LiCu2VSe4 (Pma2, #28) / r2SCAN+rVV10 / formation energy -0.69 eV/atom
TlBa2TaO6 (I4/m, #87) / DFT (r2SCAN) / formation energy -2.68 eV/atom